LiAl<sub>3</sub> (Pm-3m), v<sub>Li</sub> center; DFT-r2SCAN; relaxation volume V<sub>rel</sub> calculated with a supercell of 216 lattice sites -5.2 Å³; shortest vacancy–Al distance 2.79 Å
wurtzite GaN (P63mc), Sb on N's site, charge +1, spin 1/2, about C1 symmetry, nucleus: Ga with 3 N at 1.92 to 1.94 Å and 1 Sb at 2.41 Å, 2.41 Å from the atom with the most spin; DFT-HSE06 (remark: the isotropic part lacks core polarization); isotropic hyperfine parameter a(⁶⁹Ga) -39.5 MHz; ⁶⁹Ga anisotropic hyperfine parameter b (A∥ = a + 2b) 5.84 MHz
5-layer stack of BN in Ab Ca Ab Ca Ab stacking, atomic planes listed from the bottom, A/B/C for anions and a/b/c for cations; r²SCAN+rVV10 (remark: not checked against measurements); theoretical energy gap 4.96 eV
Al(N(CH3)2)3 adsorbed on Al-terminated Al3Ta(110); detailed balance with unit sticking on RPBE//rev-vdW-DF2 (remark: the same calculation in rev-vdW-DF2 missed its lab check on binding energies); log10(k<sub>d</sub>/s⁻¹) for desorption at 200 °C 8.2; log10(k<sub>d</sub>/s⁻¹) for desorption at 300 °C 10.2; log10(k<sub>d</sub>/s⁻¹) for desorption at 400 °C 11.6
SiH<sub>4</sub> on an a-HfO<sub>2</sub> slab with a surface density of 6.7 F per nm², 0.84 intact molecules per nm²; r²SCAN+rVV10 (remark: one small patch, and a learned potential made the glass; the surface is metastable, as it has a lower form); distortion energy of the surface on adsorption 0.02 eV; energy cost of distorting the adsorbate from its free geometry to its adsorbed geometry 0.01 eV; interaction energy of the deformed adsorbate and surface -0.51 eV; nonlocal vdW term of the adsorption energy -0.23 eV; ΔZPE of adsorption 0.05 eV; highest adsorbate harmonic frequency 2266 cm^-1
Ta_Pd in Pd(100) (site depth 3.9 Å); r²SCAN+rVV10 on rescaled rev-vdW-DF2 geometries (remark: the same calculation in rev-vdW-DF2 missed its lab check on pure metals); formation energy of substitutional Ta on the Pd site (referenced to the elemental solids) -3.23 eV
InGaZnO<sub>4</sub> quenched into the amorphous state at 270 K ps⁻¹, Ga atom (neighbours O at 1.85, 1.89, 1.95 and 2.03 Å; H at 1.74 Å; nearest metal Ga at 2.88 Å; 1.74 Å from the defect) at an O vacancy holding two H (charge 0; as two H on metals; the missing O was bonded to 2 In and 2 Ga; nearest metals Ga at 1.8 Å, In at 2.1 Å, Ga at 2.4 Å, In at 2.5 Å and In at 3.6 Å); HSE06 ΔSCF on r²SCAN geometries (remark: not checked against measurements; a learned potential made the glass); Ga 2p core-level shift (CLS) from the mean Ga binding energy in the pristine film 0.17 eV
rutile tin dioxide, C<sub>O</sub> center, charge +2, atom: Sn with 3 O at 2.02 to 2.32 Å and 1 C at 2.10 Å, 1.2 Å from the defect; PBEsol ΔSCF on r²SCAN geometries (remark: such values missed their lab check, which had only other elements); Sn 3d core-level shift relative to the perfect crystal 0.21 eV
rhodium (Fm-3m), Br–vacancy complex, Br coordinated by 12 Rh, vacancy formation energy included, Br from HBr releasing H<sub>2</sub>; PBEsol on rescaled r²SCAN geometries (remark: not checked against measurements); E<sub>sol</sub> (no ZPE) 3.33 eV; impurity solution energy after r2SCAN zero-point correction 3.31 eV
single Ru adatom on a 1-ML pseudomorphic W overlayer on Mo(110); RPBE (remark: not checked against measurements; the added element's arrangement is assumed); adatom migration barrier for hopping in the most favorable direction 0.799 eV
clean Ru(0001), C atom (bonded to 3 H and C; C-C 1.50 Å; one of 3 alike) of intact adsorbed Si(OEt)4, surface concentration Γ = 0.99 nm⁻²; PBEsol ΔSCF on r²SCAN+rVV10 geometries (remark: its lab check passed, but had no case like this; the hole is probably overscreened in this small cell); binding energy of the C 1s photoemission line (zero at the Fermi level, calibrated using one measured line) 285.17 eV
silicon carbide (F-43m), 90° Shockley partial dislocation, Burgers vector 1/6⟨112⟩, line along ⟨110⟩, glide plane (111), core structure: glide set, with the double-period reconstruction, dipole array with cores 15 Å apart; DFT-r2SCAN (remark: not checked against measurements); smallest bond angle in the silicon-core dislocation structure 94 °; max. bond angle, Si dislocation core 134 °; (ΔV/V<sub>bulk</sub>)_min of the atomic Voronoi cells at the Si core -5.2 %; maximum Voronoi volumetric strain of an atom at the Si core, relative to bulk 13.9 %
a 3-atom Ru cluster on bare IrO2(110), unreacted with the surface; r²SCAN+rVV10 (remark: this method missed its lab check; the thin slab distorts); energy of the heaped or upright form less the flat-lying form 1.12 eV
β-silicon nitride, Mg<sub>Si</sub> center, charge 0, Cs symmetry, atom: the defect's Mg, with 4 N as neighbours; DFT-r2SCAN (remark: a nearby empty level may soften the modes too much); single-atom spring constant k<sub>max</sub> along the stiffest direction with all other atoms clamped 21.0 eV/Å²; on-site force constant along the intermediate principal axis (all other atoms fixed) 16.6 eV/Å²; smallest eigenvalue of the on-site force-constant matrix with all other atoms held fixed 12.9 eV/Å²
a-In–Ga–Zn–O with cation ratio In:Ga:Zn = 2:1:1, O atom (bonded to 3 In and 1 Ga; 3.45 Å from the defect) at an O vacancy holding two H (charge +2; as one H on metal and a hydroxyl; the missing O was bonded to 2 In and 2 Zn; nearest metals Zn at 1.9 Å, In at 2.2 Å, In at 2.2 Å, Zn at 2.6 Å and Zn at 3.5 Å); DFT-r2SCAN (remark: not checked against measurements; a learned potential made the glass; without the cell's charged background, about 0.2 eV higher per unit of positive charge; with the core hole its sign may differ); initial-state chemical shift of the O 1s binding energy from its mean in the defect-free film 0.69 eV; change in the atom's initial-state O 1s binding energy on introducing the defect 0.26 eV
diamond cubic silicon (Fd-3m), H<sub>i</sub>-C<sub>i</sub>, ground-state configuration in each charge state; DFT-HSE06; relaxation volume in charge state 0 9.1 Å³; biaxial strain coefficient of the defect formation energy ((001) plane, tensile positive), lowest value over all orientations, charge state 0 -159 meV/%; maximum dE_f/dε over defect orientations for biaxial tensile strain in the (001) plane, charge state 0 98 meV/%; lowest slope of formation energy vs. tensile strain among defect orientations, uniaxial stress along [110], charge 0 -79 meV/%; dE_f/dε for uniaxial stress ∥ [110] (ε > 0 in tension, q = 0, max. over orientations) 97 meV/%
AlN(10-10), with one NH2 on each top Al and one H on each top N, after replacing 2.2 NH2 per nm² by Cl, 0.93 nm² surface cell; rev-vdW-DF2//r²SCAN+rVV10; shift of the vacuum level from the unmodified surface, relative to the potential deep in the slab 0.85 eV
gaseous SiFBr3⁻, doublet, anion of: tribromofluorosilane; ωB97X-D3(BJ); net atomic charge of silicon in the Hirshfeld scheme 0.17 e; net atomic charge of fluorine in the Hirshfeld scheme -0.24 e; Hirshfeld q<sub>min</sub>(Br) -0.35 e; most positive Hirshfeld charge on a single Br atom -0.24 e; Hirshfeld ρ<sub>s</sub>(Si) 0.46; Hirshfeld ρ<sub>s</sub>(F) 0.01
SiCl2F adsorbed on Si-terminated hexagonal MoSi2(10-11); rev-vdW-DF2; Bader charge on the adsorbate (net) -0.41 e; Δφ on adsorption at 1.07 nm² per adsorbate 0.58 eV; largest harmonic frequency of the adsorbed species 721 cm^-1
an isolated pair of neutral O and Zr atoms, lowest electronic state found, head-on collision, by centre-of-mass energy; scalar-relativistic CCSD(T) (remark: not checked against measurements); minimum interatomic separation R<sub>min</sub> in a collision at 1 eV 1.288 Å; minimum interatomic separation R<sub>min</sub> in a collision at 3 eV 1.255 Å; minimum interatomic separation R<sub>min</sub> in a collision at 10 eV 1.171 Å; minimum interatomic separation R<sub>min</sub> in a collision at 30 eV 1.031 Å; minimum interatomic separation R<sub>min</sub> in a collision at 100 eV 0.835 Å; minimum interatomic separation R<sub>min</sub> in a collision at 1000 eV 0.4328 Å
the gas-phase reaction Zr(vinyl)(OMe)3 → ZrH(OMe)3 + C2H2; r²SCAN-D4//PBE0-D3(BJ) (remark: not checked against measurements); reaction enthalpy at 298 K 189.2 kJ mol⁻¹
gas-phase reaction BiMe2(SMe) → BiMe2 + SMe; a collision-limit estimate on PBE0-D3(BJ) (remark: not checked against measurements); log10 of the upper limit to the high-pressure-limit rate constant (s⁻¹) at 200 °C -6.3; log10 of the upper limit to the high-pressure-limit rate constant (s⁻¹) at 300 °C -2.0; log10 of the upper limit to the high-pressure-limit rate constant (s⁻¹) at 400 °C 1.0
Ir(111) with adsorbed SiF<sub>2</sub> and no other surface species or termination layer, 0.98 intact molecules per nm²; r²SCAN+rVV10 (remark: this method missed its lab check); E<sub>ad</sub> (negative values indicate attraction to the surface) -3.67 eV
zincite (zinc oxide), Zr<sub>Zn</sub> center, ground-state configuration in each charge state; DFT-HSE06 (remark: not checked against measurements); lowest of the three principal elastic dipole components, charge +2, Fermi level pinned to the VBM (positive = lattice dilation) 7.8 eV; intermediate principal value of the force dipole tensor (elastic dipole, positive for dilation of the crystal) in the +2 charge state, E<sub>F</sub> at the valence band top 13.3 eV; largest principal value of the elastic dipole tensor in charge state +2 with the Fermi level at the VBM (positive for lattice expansion) 13.3 eV